With DFT (PBEsol), we obtain for neutral antisite W on the Ta sublattice in TaW₂Mo₃ (P4/mmm, No. 123) (24-atom supercell) an electronic density of states near the Fermi level (within about 0.4 eV) of 0.505 states/eV per atom.

With DFT (PBEsol), we obtain for neutral interstitial H in CsRb₂BiF₆ (R3, No. 146) (40-atom supercell) a greatest distance moved by any host atom of 2.003 Å.

Calculations on the (100) surface of Mg2PtPd3 (Cmmm) (4.0 Å film) with DFT (PBEsol) yield a vacuum work function of 4.55 eV.

Calculations on Ta₆FeAlGa (P6̄, No. 174) with r2SCAN meta-GGA yield a volume per atom of 16.6 Å³/atom.